orthorhombic IrSi in Pnma | RPBE on rescaled r²SCAN geometries (remark: not checked against measurements) | bulk ballistic conductance per area at 300 K (along [010]) 0.676 ×10¹⁵ S/m²
orthorhombic TiSi in Pnma, stoichiometric crystal | r²SCAN + transition-state theory with r²SCAN vibrations (remark: this method missed its lab check on diffusion in compounds; leaves out a mechanism that could be faster; a lower path may exist) | Arrhenius activation energy at 300 °C of the net-transport (not tracer) diffusivity of Ti (along b) 5.14 eV | log10 of the net-transport (not tracer) diffusivity of Ti in cm²/s at 100 °C (along b) -69.3 | log10 of the net-transport (not tracer) diffusivity of Ti in cm²/s at 300 °C (along b) -45.1 | log10 of the net-transport (not tracer) diffusivity of Ti in cm²/s at 400 °C (along b) -38.4 | prefactor of the net-transport (not tracer) diffusivity of Ti (along b) 1 cm²/s | activation volume of the net-transport (not tracer) diffusivity of Ti (along b) 1.42 atomic volumes
clean Si(001)-2x1, reaction BH3(g) → BH2* + H* (dissociative adsorption; BH2 goes to the Sb atom and H to the Si atom) at the two atoms of one dimer (bare Si and bare Sb), 2.36 nm² cell | transition-state theory on rev-vdW-DF2//r²SCAN+rVV10 (remark: r2SCAN+rVV10 missed its lab check on barriers; a higher saddle may lie on the way; the adsorbed state is at another site) | log10 of the rate constant of crossing the barrier in s⁻¹ (from the adsorbed state, 400 °C) 3.4 | log10 of the rate constant of crossing the barrier in s⁻¹ (from the adsorbed state, 600 °C) 5.8 | log10 of the rate constant of crossing the barrier in s⁻¹ (from the adsorbed state, 800 °C) 7.3 | log10 of the rate constant of crossing the barrier in s⁻¹ (from the adsorbed state, 1000 °C) 8.3
TiO₂ in the rutile structure with Mg on 1 of the Ti sites and 1 O site left vacant in 8 formula units, lowest arrangement found, (110) film clamped to the lattice of IrO2, space group Cm, the ideal rutile cell's axes a ≤ b | DFT (PBEsol) (remark: the same calculation in PBEsol on the r2SCAN+rVV10 structure missed its lab check; for one orientation of the dopants; its symmetry isn't settled) | optical permittivity along a 6.19 | optical permittivity along b 6.19 | optical permittivity along c 6.50
amorphous SiO₂ with 4.1 OH groups/nm², surface O atom (bonded to Si, and to Ga of the adsorbate; level with the adsorbate-free surface's top heavy atom; one of 2 alike) beside the adsorbed product of the step O-H* + O-GaEt2* → (O)2GaEt* + C2H6 (earlier: GaEt3 binds at O-H and loses Et as C2H6), coverage 0.69 per nm² | r²SCAN on r²SCAN+rVV10 geometries (remark: one small patch, and a learned potential made the glass; the surface is metastable, as it has a lower form; the product may have lower forms) | Bader charge of O (ground state) -1.46 e | Bader charge of O (with the core hole, counting its charge) -0.81 e | range of the initial-state O 1s shifts over the like atoms (highest less lowest) 0.14 eV
the reaction AlCpCl2* → AlCl2* + (Cp)* on Al/Ir-terminated IrAl(110) | RPBE//rev-vdW-DF2 | activation barrier from the adsorbed reactant 0.81 eV | energy of the transition state relative to the gas-phase reactant -0.52 eV
amorphous 3:1:1 indium-gallium-zinc oxide, O atom (bonded to 3 In and 1 Zn; 3.21 Å from the defect) at an O vacancy holding one H (charge +1; as H on metal; the missing O was bonded to 3 In; nearest metals In at 2.0 Å, In at 2.1 Å, In at 2.2 Å, In at 3.2 Å and Ga at 3.6 Å) | r2SCAN meta-GGA (remark: such values missed their lab check; a learned potential made the glass) | quadrupole coupling C_Q of ¹⁷O 2.14 MHz | field-gradient asymmetry η 0.14
reaction Ru(C2H5)Cp(CO)2(g) + 19/3 O3(g) → Ru(s) + 7 CO2(g) + 2 CO(g) + 5 H2O(g) | optB88-vdW//rev-vdW-DF2 (remark: this method missed its lab check, putting depositions too far uphill) | electronic reaction energy -46.53 eV | reaction free energy with each gas at 1 bar (200 °C) -50.79 eV | reaction free energy with each gas at 1 bar (300 °C) -51.71 eV | reaction free energy with each gas at 1 bar (400 °C) -52.62 eV
gas-phase reaction Ru(MeCp)(dmpd) → Ru(MeCp) + dmpd, dmpd: 2,4-dimethylpentadienyl | a collision-limit estimate on PBE0-D3(BJ) (remark: not checked against measurements) | log10 of an upper bound on the high-pressure rate constant in s⁻¹ (200 °C) -33.3 | log10 of an upper bound on the high-pressure rate constant in s⁻¹ (300 °C) -23.8 | log10 of an upper bound on the high-pressure rate constant in s⁻¹ (400 °C) -17.1
surface species SiH₂N(C(CH₃)(NCH₃))(CH₃) on Si-terminated CoSi₂(111) | optB88-vdW//rev-vdW-DF2 (remark: the same calculation in rev-vdW-DF2 missed its lab check) | formation energy (against CH4(g), NH3(g), SiH4(g) and H2(g)) 1.90 eV
NbSi2 in P6222, Nb on Si's site paired with one Si vacancy | RPBE (remark: not checked against measurements) | binding energy (positive if they attract) (Si vacancy and Nb on Si's site) 1.44 eV
single Mo adatom at a close-packed Mo(110) step with Mg occupying half of the edge sites in alternation | transition-state theory on r²SCAN+rVV10 (remark: this method missed its lab check on barriers; the adatom is metastable, as it's lower once it enters or rearranges the surface; the slab's magnetism may be an artefact; the added element's arrangement is assumed) | rate per path of hopping on the terrace (25 °C) 79 s⁻¹ | rate per path of hopping on the terrace (100 °C) 9600 s⁻¹ | rate per path of hopping on the terrace (250 °C) 2.3e+06 s⁻¹ | rate per path of hopping on the terrace (400 °C) 4.8e+07 s⁻¹
TiO₂(101) (anatase, clean surface), ordered monolayer of the carboxylic acid C3H6O2 (R-COOH → RCOO* + H*, R = ethyl, H* on a surface anion) | r²SCAN+rVV10 on rev-vdW-DF2 geometries (remark: not checked against measurements; a small difference, which magnifies errors) | reaction energy per added molecule (on going from 2.58 to 3.45 per nm², negative if favourable) -1.5 eV
aqueous cleavage of the Si-O bond of Si(OH)2-O in the ring Si(OH)2O(SiH2O)2 (a cluster model of strained SiO2) by HF with H3O⁺, 3 further explicit waters, etchant at 1 mol/L, its parts already together, associative path | LC-ωPBE-D3(BJ)/SMD//B3LYP-D4 (remark: this method missed its lab check; the change with temperature is unreliable) | log10 of the Eyring rate per bond in s⁻¹ (80 °C, 1 mol/L of preassociated etchant) 1.5
elementary step chain-C6* → CCCCC* + C* on Al₃Ta(110) (Al termination), chain-C6: a chain of bare carbon atoms | harmonic transition-state theory on r²SCAN+rVV10//rev-vdW-DF2 (remark: the same calculation in rev-vdW-DF2 missed its lab check on barriers) | log10 of the forward rate constant in s⁻¹ (200 °C) -3.4 | log10 of the forward rate constant in s⁻¹ (300 °C) -0.7 | log10 of the forward rate constant in s⁻¹ (400 °C) 1.2 | log10 of the backward rate constant in s⁻¹ (300 °C, per site at unit coverages) 7.4
wurtzite GaN with 12.5% Li and 12.5% Ta on the cation sublattice, stress-free, one quasi-random Ga36Li6Ta6N48 cell, single domain | r2SCAN meta-GGA (remark: not checked against measurements) | elastic constant C11 278 GPa | elastic constant C12 124 GPa | elastic constant C13 87 GPa | elastic constant C33 218 GPa | elastic constant C44 82 GPa